{"formula": "Rb2CaH4", "case": "(001) slab, around 15 Å in thickness", "xc": "DFT (r2SCAN)", "conduction band minimum below the vacuum level [eV]": 0.54}
{"formula": "cubic Na2S", "case": "neutral vacant sodium site (Va_Na), in the sulfur-rich limit, using a cell of 48 atoms", "xc": "SevenNet-l3i5 (machine-learned potential)", "energy of formation [eV]": 0.11}